DFT results

Task: estimate the PBE+D3 result for cubic AlN [F-43m, No. 216] ((110)-plane biaxial strain: -1.6%).
Answer: calculated band gap 3.19 eV
As measured, unstrained AlN (zincblende, F-43m) has a band gap of 5.34 eV.